Computed values

r2SCAN+rVV10 gives the reaction SiH2(NEt2)2 → SiH2(NEt2)* + NEt2* (dissociative adsorption) on adsorbate-free Ge(100) reconstructed p(2×2) with buckled dimers (surface supercell of 1.28 nm²) (remark: crowded by its periodic images) a d(Si–Ge) at the TS (bond formed) of 2.51 angstrom, a d(N–Ge) at the TS (bond formed) of 2.00 angstrom, a transition-state interatomic distance of the Si–N bond broken in the reaction of 2.26 angstrom and a lower bound on ν‡ (imaginary mode, absolute value) of 37 1/cm.